DFT results

AlLu$_2$Ni$_2$ in Immm, monocrystalline with (101) top facet, current flow along [11-1], zero surface specularity
functional: r²SCAN + a Boltzmann size-effect model
remark: not checked against measurements; its bulk resistivity comes from a calculation that missed its lab check
ρ$_{film}$ (5 nm, 295 K): 47.7 micro-ohm cm
ρ$_{film}$ (10 nm, 295 K): 36.9 micro-ohm cm
ρ$_{film}$ (20 nm, 295 K): 31.2 micro-ohm cm

InPd$_2$ in Pnma, orientation-averaged, single crystal, diffuse surface scattering (p = 0)
functional: RPBE + a Boltzmann size-effect model
remark: not checked against measurements; its bulk resistivity comes from a calculation that missed its lab check
ρ$_{film}$ (5 nm, 295 K): 33.2 micro-ohm cm
ρ$_{film}$ (10 nm, 295 K): 25.0 micro-ohm cm
ρ$_{film}$ (20 nm, 295 K): 20.5 micro-ohm cm
ρ$_{film}$ (50 nm, 295 K): 17.8 micro-ohm cm

Cu$_2$Lu in Imma, monocrystalline with (001) top facet, current flow along [100], zero surface specularity
functional: r²SCAN + a Boltzmann size-effect model
remark: not checked against measurements; its bulk resistivity comes from a calculation that missed its lab check
ρ$_{film}$ (5 nm, 295 K): 18.7 micro-ohm cm
ρ$_{film}$ (10 nm, 295 K): 15.7 micro-ohm cm
ρ$_{film}$ (20 nm, 295 K): 14.2 micro-ohm cm

Au$_3$Hf in Pmmn, (110) top surface, current along [001], single crystal, fully diffuse surfaces, setting with a < b
functional: r²SCAN + a Boltzmann size-effect model
remark: not checked against measurements; its bulk resistivity comes from a calculation that missed its lab check
ρ$_{film}$ (5 nm, 295 K): 54.9 micro-ohm cm
ρ$_{film}$ (10 nm, 295 K): 44.6 micro-ohm cm
ρ$_{film}$ (20 nm, 295 K): 39.3 micro-ohm cm

Ca$_2$CdPt$_2$ in Immm, orientation-averaged, single crystal, diffuse surface scattering (p = 0)
functional: RPBE + a Boltzmann size-effect model
remark: not checked against measurements; its bulk resistivity comes from a calculation that missed its lab check
ρ$_{film}$ (5 nm, 295 K): 26.3 micro-ohm cm
ρ$_{film}$ (10 nm, 295 K): 18.9 micro-ohm cm
ρ$_{film}$ (20 nm, 295 K): 14.8 micro-ohm cm
ρ$_{film}$ (50 nm, 295 K): 12.2 micro-ohm cm

monoclinic cobalt monogermanide in C2/m, (010) single crystal, in-plane transport perpendicular to [001], fully diffuse surface scattering (p = 0)
functional: r²SCAN + a Boltzmann size-effect model
remark: not checked against measurements; its bulk resistivity comes from a calculation that missed its lab check
ρ$_{film}$ (5 nm, 295 K): 115 micro-ohm cm
ρ$_{film}$ (10 nm, 295 K): 82.9 micro-ohm cm
ρ$_{film}$ (20 nm, 295 K): 65.7 micro-ohm cm

LiRh3 in Imm2, (110) top surface, current along [001], single crystal with fully diffuse surfaces
functional: r²SCAN + a Boltzmann size-effect model
remark: not checked against measurements; its bulk resistivity comes from a calculation that missed its lab check
ρ$_{film}$ (5 nm, 295 K): 20.1 micro-ohm cm
ρ$_{film}$ (10 nm, 295 K): 15.9 micro-ohm cm
ρ$_{film}$ (20 nm, 295 K): 13.9 micro-ohm cm